compound  symmetry  system  method  remark  result
Pb₂UO₅  C2/c, no. 15  -  hybrid DFT (HSE06)  -  calculated E_g^dir 3.10 eV; calculated band gap in the presence of spin-orbit coupling 2.85 eV
GeAsTe₂  P4/mmm, no. 123  F interstitial (Fᵢ)  r²SCAN+rVV10  -  effective volume of one added fluorine atom 112.1 Å³; ΔM_tot of the cell on adding one F atom 0.00 Bohr magnetons
Ni₇AlS₁₆  R-3, no. 148  -  DFT (r2SCAN)  -  E_f -0.5 eV atom⁻¹
YNb₄S₈  P6₃/mmc, no. 194  -  DFT (r2SCAN)  -  crystallographic density D_x 4.43 g cm⁻³; cohesive energy 5.67 eV atom⁻¹; electronic density of states at the Fermi level N(E_F) 0.306 per eV per atom
Ni2P2O7  C2/m  -  r²SCAN+U  -  E_f -2.1 eV atom⁻¹
Ni₅(PO₄)₄  P-1, no. 2  -  DFT (r2SCAN)  -  largest site-resolved magnetic moment 1.63 Bohr magnetons; μ_0M_s 0.36 T
Ba₆Ga₂O₈(O₂)  I4/m, no. 87  -  DFT (r2SCAN)  -  magnetization M 0.0 μB per atom
CaFeTeO₆  C2, no. 5  -  r²SCAN+rVV10  -  E_f -1.8 eV atom⁻¹
Nb₇Ru₆B₈  P6/m, no. 175  (11-21) facet  DFT (r2SCAN)  -  surface energy per unit area 3.1 J m-2
rutile osmium dioxide  -  -  DFT (r2SCAN)  -  calculated band gap 0.0 eV
Be₈PbSi₈Sb₁₅  C2, no. 5  -  DFT-PBEsol  -  magnetization M 0.0 μB per atom
ScHf₅N₄  C2/m, no. 12  isolated Ni solute atom  DFT-PBEsol  -  solution energy of Ni 1.58 eV; nickel solution energy E_sol at saturation 2.73 eV; ΔV per Ni atom 11.0 Å³
inverse spinel NFO  Imma, no. 74  (1 0 0) facet, on: anion  r²SCAN+U  -  E_ads(H) on an anion -1.89 eV
Hf₂Zr₂N₃  C2/m, no. 12  (1 0 1) facet  r²SCAN+rVV10  -  E_vac − E_F 3.0 eV
TmAcO3  Pnma  -  GW (G0W0 from r²SCAN)  4f levels left out  calculated band gap 6.5 eV
zinc-blende GaBi  F-43m  -  DFT (r2SCAN)  -  E_f 0.0 eV atom⁻¹